NaCaPaS4 in Imma by r²SCAN + spin-orbit coupling => E_g (r2SCAN+SOC) 1.73 eV
NaAu3ZrSe4 in P-43m by r²SCAN + spin-orbit coupling => E_g (r2SCAN+SOC) 0.30 eV
Ca2(CN2)F2 in P-3m1 by r²SCAN + spin-orbit coupling => E_g (r2SCAN+SOC) 4.53 eV
C12H17NO4 in P-1 by r²SCAN + spin-orbit coupling => E_g (r2SCAN+SOC) 2.49 eV
C4H7Al3FN2O12P3 in P-1 by r²SCAN + spin-orbit coupling => E_g (r2SCAN+SOC) 5.21 eV
FrRb2SiF7 in P4/mbm by r²SCAN + spin-orbit coupling => E_g (r2SCAN+SOC) 6.03 eV
CsRbZrCl6 in P-31c by r²SCAN + spin-orbit coupling => E_g (r2SCAN+SOC) 4.14 eV
RbCaPbF7 in Cmcm by r²SCAN + spin-orbit coupling => E_g (r2SCAN+SOC) 3.74 eV
Ba5Bi2OSe in P4/mmm by r²SCAN + spin-orbit coupling => E_g (r2SCAN+SOC) 0.28 eV
paraelectric lithium metaniobate by r²SCAN + spin-orbit coupling => E_g (r2SCAN+SOC) 2.97 eV [experiment: LiNbO3 (ferroelectric, R3c): optical gap 3.78 eV (direct, optical absorption)]
Ba4ZrAs4 in P42/nmc by r²SCAN + spin-orbit coupling => E_g (r2SCAN+SOC) 1.07 eV
C11H12O3 in P21 by r²SCAN + spin-orbit coupling => E_g (r2SCAN+SOC) 3.94 eV
CsTi3O(PO4)(P2O7)2 in Cm by r²SCAN + spin-orbit coupling => E_g (r2SCAN+SOC) 3.33 eV
Rb2K3Br5 in C2/m by r²SCAN + spin-orbit coupling => E_g (r2SCAN+SOC) 4.58 eV
Ba3Sc2TeO9 in P63mc by r²SCAN + spin-orbit coupling => E_g (r2SCAN+SOC) 3.98 eV
CeUO5 in C2/c by r²SCAN + spin-orbit coupling => E_g (r2SCAN+SOC) 1.42 eV
Fr2LiLaBr6 in Fm-3m by r²SCAN + spin-orbit coupling => E_g (r2SCAN+SOC) 4.27 eV
Cs2NaAl3F12 in R-3m by r²SCAN + spin-orbit coupling => E_g (r2SCAN+SOC) 8.15 eV
antifluorite dilithium selenide in Fm-3m by r²SCAN + spin-orbit coupling => E_g (r2SCAN+SOC) 3.35 eV
C17H10ClN3O2 in P-1 by r²SCAN + spin-orbit coupling => E_g (r2SCAN+SOC) 2.34 eV
BaSnB12 in Fm-3m by r²SCAN + spin-orbit coupling => E_g (r2SCAN+SOC) 0.51 eV
silver(I) hexafluoroantimonate (AgSbF6) in P42/mcm by r²SCAN + spin-orbit coupling => E_g (r2SCAN+SOC) 2.15 eV
C13H9ClN4OS in P-1 by r²SCAN + spin-orbit coupling => E_g (r2SCAN+SOC) 2.73 eV
Te2S3Cl in P-1 by r²SCAN + spin-orbit coupling => E_g (r2SCAN+SOC) 1.20 eV